Cs6OBrCl3 (No. 167) by SevenNet-0 (machine-learned potential) => volume 42.3 Å³/atom